First-principles data

clean (111) facet of Pt, reaction Ru(dmpd)2 → C14H21Ru* + H* (by C-H scission; Ru(dmpd)2 = bis(2,4-dimethylpentadienyl)ruthenium), A = 1.07 nm² per cell by rev-vdW-DF2//r2SCAN+rVV10 (remark: not checked against measurements; its electronic state is in doubt) => adsorbed-product state energy with respect to the isolated reactants -1.74 eV
a-SiO2 (4.1 OH/nm²) bearing O-MoH(C5H5)2* formed by O-H* + Cp2MoH2 → O-MoH(C5H5)2* + H2, reaction MoH(C5H5)2* + H2 → MoH2(C5H5)2* + H* (with that H on an atom that held the fragment, and then MoC10H12 leaves to the gas), A = 1.45 nm² per cell by optB88-vdW//r2SCAN+rVV10 (remark: not checked against measurements; one patch of a glass that a learned potential made; the precursor's own reaction is doubtful; the slab has a lower form) => adsorbed-product state energy with respect to the isolated reactants -0.15 eV, net reaction energy with reactants and products at infinite separation 1.23 eV, reaction energy for desorption of the gaseous product 1.38 eV
hydroxylated monoclinic ZrO2(-111), with 4.5 bridging OH per nm², carrying the product of O-H* + MoO2(acac)2 → O-MoO2(acac)* + Hacac, reaction MoO2(acac)* + H2 → (MoO2(acac)·H2)* (with its H-H bond parted), 1.33 nm² cell by optB88-vdW//r2SCAN+rVV10 (remark: not checked against measurements; its electronic state is in doubt) => adsorbed-product state energy with respect to the isolated reactants 0.23 eV
(2×1)-O/W(110) with 1/2 ML of O at 3-fold sites, reaction [C6H6N]* + HfCl4 → Cl* + [C6H6N]HfCl3* at a full inhibitor layer of aniline (bound by aniline → C6H6N* + ½ H2; 3.5 per nm²), less one molecule per cell,, A = 1.70 nm² per cell by rev-vdW-DF2//r2SCAN+rVV10 (remark: not checked against measurements; other bonds change too) => adsorbed-product state energy with respect to the isolated reactants -1.48 eV, net reaction energy with reactants and products at infinite separation 0.67 eV
Ru(0001), with a full layer of H in fcc hollows, reaction Hf(NMe2)4 → HfC8H24N4(H)* (in which its N bonds to the surface's H, with what it took from the surface in brackets; Hf(NMe2)4 = tetrakis(dimethylamido)hafnium), 1.01 nm² cell by r2SCAN+rVV10 (remark: not checked against measurements) => energy change from isolated reactants to adsorbed products, surface annealed -1.58 eV
amorphous MoO3 with 4.1 OH per nm² (a model of molybdenum's native oxide), carrying the product of Ru(dmbd)(CO)3 → Ru(dmbd)(CO)2* + CO, reaction Ru(dmbd)(CO)2* + H2 → RuH(dmbd)(CO)2* + H* (with that H on an atom that held the fragment), 1.46 nm² cell by HSE06-D3(BJ)//r2SCAN+rVV10 (remark: not checked against measurements; a structure isn't fully relaxed; its electronic state is in doubt; one patch of a glass that a learned potential made; the precursor's own reaction is doubtful; the reference surface relaxed to a lower form) => adsorbed-product state energy with respect to the isolated reactants -1.03 eV
wurtzite CoO(0001) with 5.7 bridging OH per nm² (a model of native cobalt oxide), reaction Ru(acac)2(CO)2 → RuC12H14O6* (in which the surface's O-H bond parts; Ru(acac)2(CO)2 = bis(acetylacetonato)dicarbonylruthenium), A = 1.40 nm² per cell by rev-vdW-DF2//r2SCAN+rVV10 (remark: not checked against measurements; this method nearly closes the oxide's gap) => adsorbed-product state energy with respect to the isolated reactants -1.17 eV
a-HfO2 with an OH site density of 6.7 sites/nm², reaction [C4H9S]* + ZrCp(NMe2)3 → NMe2* + [C4H9S]Zr(C5H5)(NMe2)2 (ZrCp(NMe2)3 = (cyclopentadienyl)tris(dimethylamido)zirconium) at a full inhibitor layer of butanethiol (bound by BuSH + OH* → C4H9S* + H2O; 3.3 per nm²), less one molecule per cell,, A = 1.19 nm² per cell by HSE06-D3(BJ)//r2SCAN+rVV10 (remark: not checked against measurements; in the adsorbed product the ligand only bridges to the surface; one patch of a glass that a learned potential made) => adsorbed-product state energy with respect to the isolated reactants -0.50 eV
amorphous Al2O3 surface with 7.2 F atoms per nm², reaction Mo(PhEt)2 → Mo(PhEt)* + PhEt (Mo(PhEt)2 = bis(ethylbenzene)molybdenum), A = 2.22 nm² per cell by optB88-vdW//r2SCAN+rVV10 (remark: not checked against measurements; a structure isn't fully relaxed; one patch of a glass that a learned potential made; the slab has a lower form) => adsorbed-product state energy with respect to the isolated reactants 0.59 eV, net reaction energy with reactants and products at infinite separation 1.34 eV, reaction energy for desorption of the gaseous product 0.75 eV
β-Si3N4(0001) with 6.0 OH and 6.0 NH per nm², carrying the product of O-H* + Mo(PhEt)2 → O-Mo(PhEt)(PhEt·H)*, reaction Mo(PhEt)(PhEt·H)* + H2 → MoH(PhEt)* + PhEt·H2, A = 1.50 nm² per cell by rev-vdW-DF2//r2SCAN+rVV10 (remark: not checked against measurements; the reference surface relaxed to a lower form; the slab has a lower form; the surface rearranged as it relaxed) => adsorbed-product state energy with respect to the isolated reactants 0.68 eV, net reaction energy with reactants and products at infinite separation 0.91 eV, reaction energy for desorption of the gaseous product 0.22 eV
clean (110) facet of Mo, reaction Mo(cht)(CO)3 → Mo(cht)(CO)2* + CO* (Mo(cht)(CO)3 = tricarbonyl(cycloheptatriene)molybdenum) at a full inhibitor layer of aniline (bound by aniline → C6H6N* + ½ H2; 2.6 per nm²), A = 1.54 nm² per cell by optB88-vdW//r2SCAN+rVV10 (remark: not checked against measurements) => adsorbed-product state energy with respect to the isolated reactants -0.36 eV
Si0.5Ge0.5(100), with OH on each dimer's Si and H on its Ge, on alternate sides of the row, reaction Ge-H* + Hf(NMe2)4 → Ge-Hf(NMe2)3* + HNMe2 (Hf(NMe2)4 = tetrakis(dimethylamido)hafnium), 1.22 nm² cell by optB88-vdW//r2SCAN+rVV10 (remark: not checked against measurements; one random arrangement of the alloy) => adsorbed-product state energy with respect to the isolated reactants -1.52 eV, net reaction energy with reactants and products at infinite separation -0.56 eV, overall energy change from isolated reactants to isolated products (with annealing of the surface) -0.69 eV, reaction energy for desorption of the gaseous product 0.96 eV
bare Cu(111), reaction HfCp(NMe2)3 → Hf(C5H5)(NMe2)2* + NMe2* (HfCp(NMe2)3 = (cyclopentadienyl)tris(dimethylamido)hafnium) at a full inhibitor layer of thiophene (bound by thiophene → C4H3S* + ½ H2; 4.7 per nm²), less one molecule per cell,, 1.48 nm² cell by r2SCAN+rVV10 (remark: not checked against measurements; a surface atom is drawn up, over an unknown barrier; the inhibitors move aside, over an unknown barrier) => adsorbed-product state energy with respect to the isolated reactants 1.06 eV
Si(100)-(2×1), with one H on each dimer atom, carrying the product of Si-H* + Ru(cymene)(chd) → Si-Ru(cymene)(chd·H)*, reaction Ru(cymene)(chd·H)* + H2 → Ru(chd·H)(H2)* + cymene (with further changes of bonds), A = 1.18 nm² per cell by HSE06-D3(BJ)//r2SCAN+rVV10 (remark: not checked against measurements; other bonds change too; the precursor's own reaction is doubtful) => net reaction energy with reactants and products at infinite separation 0.23 eV
hydroxylated wurtzite ZnO(0001), with 5.6 bridging OH per nm², reaction O-[C3H9Si]* + Hf(NMe2)4 → O-Hf(NMe2)3* + [C3H9Si]NMe2 (Hf(NMe2)4 = tetrakis(dimethylamido)hafnium) at a full inhibitor layer of (dimethylamino)trimethylsilane (bound by SiMe3(NMe2) + H* → SiC3H9* + C2H7N; 2.8 per nm²), less one molecule per cell,, 1.44 nm² cell by optB88-vdW//r2SCAN+rVV10 (remark: not checked against measurements; the polar slab has an unscreened field) => adsorbed-product state energy with respect to the isolated reactants -0.61 eV, net reaction energy with reactants and products at infinite separation -1.25 eV
4H-SiC(0001), with one H on each top Si atom, reaction Ru(dmbd)(CO)3 → Ru(dmbd)(CO)2* + CO (Ru(dmbd)(CO)3 = tricarbonyl(2,3-dimethylbutadiene)ruthenium), 0.98 nm² cell by r2SCAN+rVV10 (remark: not checked against measurements; on the hexagonally stacked one of this polytype's two terraces) => adsorbed-product state energy with respect to the isolated reactants 1.12 eV, net reaction energy with reactants and products at infinite separation 1.24 eV, reaction energy for desorption of the gaseous product 0.12 eV